First-principles data

We ran ωB97M-V//ωB97X-D3(BJ) on the gas-phase ion-pair formation e⁻ + Si(allyl)Cl3 → SiCl3⁻ + allyl⁺ + e⁻ (remark: not checked against measurements) and found that its thermochemical threshold energy at 0 K is 8.35 eV.

We ran B2GP-PLYP-D3(BJ)//ωB97X-D3(BJ) on the gas-phase dissociative electron attachment e⁻ + WO2Me → W(O)Me + O⁻ (remark: not checked against measurements) and found that its thermochemical threshold energy at 0 K is 6.28 eV.

When the gas-phase dissociative ionization e⁻ + SnMe(OH) → Sn(OH) + CH3⁺ + 2 e⁻ is calculated with r2SCAN-D4//ωB97X-D3(BJ) (remark: not checked against measurements), the thermochemical threshold energy at 0 K is 12.43 eV.

When the formation of the AlH⁺/O⁻ ion pair in electron collisions with free Al(O)H molecules is calculated with ωB97M-V//ωB97X-D3(BJ) (remark: not checked against measurements), the thermochemical threshold energy at 0 K is 11.82 eV.

When the gas-phase DI channel e⁻ + CuF(OH) → 2e⁻ + Cu(OH)⁺ + F is calculated with B2GP-PLYP-D3(BJ)//ωB97X-D3(BJ) (remark: not checked against measurements), the thermochemical threshold energy at 0 K is 12.65 eV.

When the gas-phase electron-impact dissociative ionization RhCl(CO) + e⁻ → Cl⁺ + Rh(CO) + 2e⁻ is calculated with r2SCAN-D4//ωB97X-D3(BJ) (remark: not checked against measurements; a ground state's spin is unsure), the thermochemical threshold energy at 0 K is 16.56 eV.

When the gas-phase ion-pair formation e⁻ + C2HCl3 → CCl2CH⁺ (rearranged) + Cl⁻ + e⁻ (parent molecule: trichloroethylene) is calculated with B2GP-PLYP-D3(BJ)//ωB97X-D3(BJ) (remark: not checked against measurements), the thermochemical threshold energy at 0 K is 8.87 eV.

We ran ωB97M-V//ωB97X-D3(BJ) on the electron-induced heterolytic dissociation Rh(C2H4)(CO) → Rh(CO)⁻ + C2H4⁺ in the gas phase (remark: not checked against measurements) and found that its thermochemical threshold energy at 0 K is 10.60 eV.